- N_O defect near the interface of SiO₂ with the polar faces of Al₀.₂₅Ga₀.₇₅N, 2.1 Å on the SiO₂ side of interface 2 (N-face Al₀.₂₅Ga₀.₇₅N(000-1)/a-SiO₂), 1 Ga + 1 Si coordinated site: hybrid DFT (HSE06) (remark: one site in one model; this method missed its lab check) vertical transition level relative to the valence band maximum of Al₀.₂₅Ga₀.₇₅N, q = +2 → +1 2.17 eV, Franck-Condon relaxation energy in charge state +1 after the vertical transition from +2 1.31 eV, vertical transition level relative to the valence band maximum of Al₀.₂₅Ga₀.₇₅N, q = +1 → +2 -0.02 eV, Franck-Condon relaxation energy in charge state +2 after the vertical transition from +1 0.87 eV, mass-weighted structural difference between the equilibrium geometries in charge states +2 and +1 2.6 amu^½ Å